Calculated properties

[hybrid DFT (HSE06)] monoclinic HfO₂, F–In defect pair (F_O–In_Hf), charge -1, spin 1/2, on the O site with 3 Hf at a mean 2.08 Å, about C1 symmetry, nucleus: In with 6 O at 2.16 to 2.41 Å and 1 F at 2.28 Å, part of the defect and with the most spin (remark: this charge is never the stable one): net spin within the atom's Voronoi cell = 0.414 electrons, s contribution to the site's PAW-sphere spin magnetisation = 0.426 electrons, integrated p spin density inside the atomic PAW sphere = 0.021 electrons, d-orbital spin population in the atom's PAW sphere = 0.002 electrons